Computed values

According to DFT-r2SCAN, neutral v$_{Pb}$ in Cs$_{2}$PbCl$_{2}$At$_{2}$ [I4/mmm] (35-atom supercell) (remark: doubtful: the moment doesn't fit the electron count, so bands are partly filled on this k-mesh) has a net spin magnetization integrated over the cell of 1.5 μB and a maximum atom-resolved spin moment of 0.095 μB.